Computed values

amorphous InGaZnO4 quenched at 270 K/ps, O atom (bonded to 2 Ga and 1 Zn at 1.86 to 2.10 Å), non-defective cell, melt-quench realization 8 by r²SCAN with semicore states (remark: such values missed their lab check; a learned potential made the glass; the sign means little, as η is near 1) → nuclear quadrupole coupling constant C_Q of ¹⁷O 2.63 MHz